First-principles data

Calculations on the TiI4* + SiH3* → TiI3* + SiH3I* step on the (0001) surface of Ti5Si3 with mixed Si/Ti termination with optB88-vdW//rev-vdW-DF2 (remark: this method puts whole depositions too far uphill; its magnetic state may differ from rev-vdW-DF2's; the program warned about an electronic state; an adsorbate has partly split) yield a reaction energy (each species adsorbed separately) of -0.64 eV.
With ωB97M-V//ωB97X-D3(BJ), we obtain for gaseous InI3 (name: indium triiodide) a I 5p share of the orbital emptied by vertical ionization of 99 % and a root-mean-square radius of the orbital emptied by vertical ionization of 2.0 Å.